Computed values

SevenNet-l3i5 (machine-learned potential) gives MnFeCo₃Ni₃ in Cccm a vt (polycrystal) of 3.202 km/s and a Debye temperature (elastic) of 480.0 K.
PBEsol predicts that Ba₂Fe₂OSe₂H₂ in I4/mmm has a vt (polycrystal) of 2.354 km/s and a Debye temperature (elastic) of 297.7 K.